formula  symmetry  system  method  surface formation energy [J/m²]
(10-14) Ni3AlO6 surface  R3, #146  -  r²SCAN  1.58
(001) CuAlGeS4 surface  I-4, #82  -  r²SCAN  0.70
V5C2  C2/m  (201) surface  r²SCAN  2.99
(20-21) Ag3O surface  P-31m, #162  -  r²SCAN  0.96
Sc2S3 (discandium trisulfide)  Fddd, #70  (012) facet  r²SCAN  0.68
(210) V3Te surface  Pm-3n, #223  -  r²SCAN  2.01
ScInS3  Cmc21  (010) surface  r²SCAN+rVV10  0.13
CrPt5  Cmmm  (151) surface  r²SCAN  1.92
Sc2NiSi  P21/m  (012) surface, no spin  r²SCAN+rVV10  1.56
NaAuF4 (sodium tetrafluoroaurate(III))  I4/mcm, #140  (112) facet  r²SCAN  0.30
(101) scheelite-type lead tungsten oxide surface  -  -  r²SCAN  0.33
(112) SrIr2In2 surface  I4/mmm, #139  -  r²SCAN+rVV10  1.32
(0001) Hf2CBi surface  R-3m, #166  -  r²SCAN  0.68
Li4TaNb3O12  R3  (10-11) surface  r²SCAN  1.17
(301) Fe8Ni surface  I4/mmm, #139  -  r²SCAN  2.49
Pd2TiIn  Fm-3m  (111) surface  r²SCAN  1.61